Computed values

r2SCAN predicts that As replacing Si at the (110) twin boundary in NiSi with the MnP structure (X_Si substitutional at the GB, distance to GB plane 1.9 Å, one X atom per 0.68 nm²) (remark: not checked against measurements) has a segregation energy relative to a substitutional site in bulk NiSi (negative = favorable segregation) of -0.01 eV.